Computed values

Compound	Case	Theory	Remark	Result
β-Si3N4(0001) with 6.0 OH and 6.0 NH per nm²	etch step (*N)2(*NH)Si(OH) + H2O(g) → (*N)2Si(OH)2···*NH2 (H2O adding across the Si-N back bond (to *NH), with a neighbouring group of the surface as the proton's relay), 1.50 nm² cell	r2SCAN+rVV10	not checked against measurements; the surface is metastable, as it has a lower form	adsorption energy before reaction (negative if bound) -0.64 eV; reaction energy (from the separated reactants to the product) 0.89 eV
fluorinated β-Ga<sub>2</sub>O<sub>3</sub>(010) with 11.6 F/nm²	reaction Ga* + 3 F* + Hacac(g) → Ga vacancy + GaF2(acac)(g) + HF(g) at a top Ga atom (originally bonded to 3 F and 2 O), 1.37 nm^2 surface supercell	HSE06-D3(BJ)//r2SCAN+rVV10	r2SCAN+rVV10 missed its lab check on which materials etch; the surface is metastable, as it has a lower form	overall reaction energy per atom removed 3.28 eV
gas-phase reaction GeH2(NMe2)2 → GeH(NMe2)2 + H	-	PBE0-D3(BJ)	-	bond dissociation enthalpy at 298 K 320.9 kJ/mol; reaction entropy at 298 K and 1 bar 126 J/(mol K)
uncovered (111) face of iridium	surface Ir atom (bonded to 9 Ir, and to As of the adsorbate; 0.1 Å above the adsorbate-free surface's top heavy atom) beside intact adsorbed AsH3, θ = 0.98 nm⁻²	r2SCAN on r2SCAN+rVV10 geometries	at best metastable, as a reacted form is lower	Bader charge of Ir (ground state) -0.15 e; Bader charge of Ir (with the core hole, counting its charge) -0.29 e
gaseous MnI3	name: manganese triiodide	B2GP-PLYP-D3(BJ)//ωB97X-D3(BJ)	not checked against measurements; includes a large, rough spin-orbit shift; probably a little low, as the bonds to iodine come out too short	anion vertical detachment energy 4.69 eV
CH<sub>3</sub>CH<sub>2</sub>OH* + F* → CH<sub>3</sub>CH<sub>2</sub>O* + HF* on Rh(111)	-	r2SCAN+rVV10//rev-vdW-DF2	the same calculation in rev-vdW-DF2 missed its lab check; a lower minimum lies just before the saddle; the slab's lower magnetic state isn't used	activation barrier from the separately adsorbed reactants 0.18 eV
second intermediate in the aqueous cleavage of the Si-O bond of Si(NH2)3-OSiH3 (a cluster model of silicon oxynitride) by acid hydrolysis with H3O⁺	3 further explicit waters, etchant at 1 mol/L, associative path; at this point: adduct	B3LYP-D4/C-PCM	-	Si-O distance (bond to the leaving group) 1.654 Å
a-InGaZnO (In:Ga:Zn = 2:1:1)	In atom (neighbours O at 2.09, 2.10, 2.16, 2.18 and 2.25 Å; nearest metal In at 3.09 Å; 2.19 Å from the defect) at an O vacancy (charge +2; the missing O was bonded to 2 In and 1 Ga; nearest metals In at 2.2 Å, Ga at 2.9 Å, Zn at 3.2 Å, In at 3.4 Å and Ga at 3.8 Å)	HSE06 on r2SCAN geometries	such values missed their lab check, which had only other elements; a learned potential made the glass	quadrupole coupling C_Q of ¹¹⁵In 298 MHz; field-gradient asymmetry η 0.22